Calculations on La2Zn4GeSi3 [#115] with r2SCAN (remark: metallic, and in good metals electrons carry most of the heat) yield a ratio of bulk modulus to shear modulus of 2.01, a longitudinal wave speed cL of 4.80 km/s, a transverse sound velocity of 2.62 km/s, an average sound velocity of 2.93 km/s, a T_Debye of 326 K and a κph,min of 0.78 W m⁻¹ K⁻¹.

With r2SCAN, we obtain for ZrFeCo [Imma] (remark: metallic, and in good metals electrons carry most of the heat) a ratio of bulk modulus to shear modulus of 2.15, a longitudinal wave speed cL of 5.47 km/s, a transverse sound velocity of 2.93 km/s, an average sound velocity of 3.27 km/s, a T_Debye of 400 K and a κph,min of 1.1 W m⁻¹ K⁻¹.

Calculations on Hf2FeSi [#63] with r2SCAN (remark: metallic, and in good metals electrons carry most of the heat) yield a ratio of bulk modulus to shear modulus of 1.92, a longitudinal wave speed cL of 4.72 km/s, a transverse sound velocity of 2.62 km/s, an average sound velocity of 2.92 km/s, a T_Debye of 341 K and a κph,min of 0.86 W m⁻¹ K⁻¹.

With r2SCAN, we obtain for Pd5Pt5Al2 [#12] (remark: metallic, and in good metals electrons carry most of the heat) a ratio of bulk modulus to shear modulus of 3.29, a longitudinal wave speed cL of 4.52 km/s, a transverse sound velocity of 2.10 km/s, an average sound velocity of 2.37 km/s, a T_Debye of 287 K and a κph,min of 0.81 W m⁻¹ K⁻¹.

Calculations on SrAgAlF6 [P-31c] with r2SCAN yield a ratio of bulk modulus to shear modulus of 2.88, a longitudinal wave speed cL of 4.66 km/s, a transverse sound velocity of 2.27 km/s, an average sound velocity of 2.55 km/s, a T_Debye of 310 K and a κph,min of 0.85 W m⁻¹ K⁻¹.

With r2SCAN, we obtain for Mg3Ag2Ga2 [#71] (remark: metallic, and in good metals electrons carry most of the heat) a ratio of bulk modulus to shear modulus of 2.38, a longitudinal wave speed cL of 4.30 km/s, a transverse sound velocity of 2.23 km/s, an average sound velocity of 2.50 km/s, a T_Debye of 282 K and a κph,min of 0.70 W m⁻¹ K⁻¹.

With r2SCAN, we obtain for Rh2TaSi [#139] (remark: metallic, and in good metals electrons carry most of the heat) a ratio of bulk modulus to shear modulus of 4.88, a longitudinal wave speed cL of 5.21 km/s, a transverse sound velocity of 2.09 km/s, an average sound velocity of 2.37 km/s, a T_Debye of 291 K and a κph,min of 0.89 W m⁻¹ K⁻¹.

Calculations on V2NiRh5 [#139] with r2SCAN (remark: metallic, and in good metals electrons carry most of the heat) yield a ratio of bulk modulus to shear modulus of 1.75, a longitudinal wave speed cL of 6.62 km/s, a transverse sound velocity of 3.77 km/s, an average sound velocity of 4.19 km/s, a T_Debye of 529 K and a κph,min of 1.4 W m⁻¹ K⁻¹.

Calculations on La2Ni4GaAl [P-3m1] with r2SCAN (remark: metallic, and in good metals electrons carry most of the heat) yield a ratio of bulk modulus to shear modulus of 2.61, a longitudinal wave speed cL of 4.42 km/s, a transverse sound velocity of 2.23 km/s, an average sound velocity of 2.50 km/s, a T_Debye of 282 K and a κph,min of 0.71 W m⁻¹ K⁻¹.

With r²SCAN+rVV10, we obtain for La4P2TeS [#10] (remark: metallic, and in good metals electrons carry most of the heat) a ratio of bulk modulus to shear modulus of 1.79, a longitudinal wave speed cL of 4.79 km/s, a transverse sound velocity of 2.71 km/s, an average sound velocity of 3.01 km/s, a T_Debye of 294 K and a κph,min of 0.61 W m⁻¹ K⁻¹.

With r2SCAN, we obtain for perovskite SrHfS3 a ratio of bulk modulus to shear modulus of 1.67, a longitudinal wave speed cL of 4.47 km/s, a transverse sound velocity of 2.58 km/s, an average sound velocity of 2.86 km/s, a T_Debye of 300 K and a κph,min of 0.67 W m⁻¹ K⁻¹.

Calculations on MgAuGa2 [#63] with r2SCAN (remark: metallic, and in good metals electrons carry most of the heat) yield a ratio of bulk modulus to shear modulus of 3.07, a longitudinal wave speed cL of 3.85 km/s, a transverse sound velocity of 1.83 km/s, an average sound velocity of 2.06 km/s, a T_Debye of 235 K and a κph,min of 0.61 W m⁻¹ K⁻¹.